Calculated properties

Within DFT (PBEsol), Fe6CoMn2Ni3 (space group P4mm, no. 99) (in the Fe6CoPt2Ni3 lattice) (remark: doubtful) is found to have a nearest-neighbor distance averaged over all atoms of 2.506 Å and an average nearest-neighbor distance at the 12-coordinate Mn site of 2.577 Å. ZrTiGe2Se2 (space group P4mm) (on the lattice of ZrTiSi2Se2) was studied in DFT (r2SCAN), where its nearest-neighbor distance averaged over all atoms equals 2.640 Å and its average nearest-neighbor distance at the 8-coordinate Ge site equals 2.647 Å. Within DFT (r2SCAN), Sc2Ti3N4 (space group P-3m1, no. 164) (ε_biax = +2% in the (0001) plane, all other strains zero) is found to have a nearest-neighbor distance averaged over all atoms of 2.164 Å, a minimum distance from Ti to its nearest neighbors of 2.123 Å and a longest Ti–neighbour distance in the first coordination sphere of 2.160 Å. Within DFT (PBEsol), cinnabar CdTe (applied [11-20]–[0001] shear of +3.6%) is found to have a nearest-neighbor distance averaged over all atoms of 2.814 Å, a minimum distance from Cd to its nearest neighbors of 2.811 Å and a longest Cd–neighbour distance in the first coordination sphere of 2.846 Å. Within hybrid DFT (HSE06), In2Al4As5Sb (space group P3m1, no. 156) (ε_biax = +1% in the (0001) plane, all other strains zero) is found to have a nearest-neighbor distance averaged over all atoms of 2.523 Å, a minimum distance from As to its nearest neighbors of 2.467 Å and a longest As–neighbour distance in the first coordination sphere of 2.657 Å. MoAu3Te4 (space group P-43m, no. 215) (in the MoCu3Te4 lattice) was studied in DFT (PBEsol), where its nearest-neighbor distance averaged over all atoms equals 2.636 Å and its average nearest-neighbor distance at the 4-coordinate Au site equals 2.613 Å. HfMo5 (space group Cmmm) (on the lattice of TiMo5) was studied in DFT (r2SCAN), where its nearest-neighbor distance averaged over all atoms equals 2.700 Å and its average nearest-neighbor distance at the 8-coordinate Hf site equals 2.751 Å. Ba2SrTi3O9 (space group Cm, no. 8) (applied [001]–[100] shear of +4.5%) was studied in DFT (r2SCAN), where its nearest-neighbor distance averaged over all atoms equals 2.058 Å, its minimum distance from Ti to its nearest neighbors equals 1.879 Å and its longest Ti–neighbour distance in the first coordination sphere equals 2.133 Å. Within r²SCAN+rVV10, TeOBr4 (space group I4/m, no. 87) (in the WOBr4 lattice) is found to have a nearest-neighbor distance averaged over all atoms of 2.333 Å and an average nearest-neighbor distance at the 2-coordinate Te site of 1.919 Å. Within DFT (PBEsol), MnPd11 (space group Immm) (+1.6% biaxial strain in the (001) plane, other dimensions held) (remark: not the ground state) is found to have a nearest-neighbor distance averaged over all atoms of 2.729 Å, a minimum distance from Pd to its nearest neighbors of 2.718 Å and a longest Pd–neighbour distance in the first coordination sphere of 2.808 Å. Within DFT (r2SCAN), YIn2AlN4 (space group C2/m, no. 12) (in the YSc2AlN4 lattice) is found to have a nearest-neighbor distance averaged over all atoms of 2.189 Å and an average nearest-neighbor distance at the 6-coordinate In site of 2.304 Å. Within DFT (r2SCAN), WInO4 (space group Cmmm) (+2% uniaxial strain along [010], other dimensions held) is found to have a nearest-neighbor distance averaged over all atoms of 1.990 Å, a minimum distance from W to its nearest neighbors of 1.903 Å and a longest W–neighbour distance in the first coordination sphere of 2.046 Å. Within DFT (r2SCAN), KAu2PO4 (space group I-42m, no. 121) (in the KAg2PO4 lattice) is found to have a nearest-neighbor distance averaged over all atoms of 1.908 Å and an average nearest-neighbor distance at the 4-coordinate Au site of 2.342 Å. Within DFT (r2SCAN), Sr4In4AsP3 (space group Pm, no. 6) (in the Ba4In4AsP3 lattice) is found to have a nearest-neighbor distance averaged over all atoms of 2.834 Å and an average first-shell bond length around the Sr site of 3.470 Å. Within DFT (r2SCAN), Ti2TaAl3 (space group Cmmm, no. 65) (-3.6% strain along [100], no Poisson relaxation) is found to have a nearest-neighbor distance averaged over all atoms of 2.760 Å, a minimum distance from Ta to its nearest neighbors of 2.764 Å and a longest Ta–neighbour distance in the first coordination sphere of 2.856 Å. Within DFT (r2SCAN), Co6NiTa2V2 (space group P3m1, no. 156) (ε_biax = -4.5% in the (0001) plane, all other strains zero) is found to have a nearest-neighbor distance averaged over all atoms of 2.306 Å, a minimum distance from Co to its nearest neighbors of 2.193 Å and a longest Co–neighbour distance in the first coordination sphere of 2.823 Å.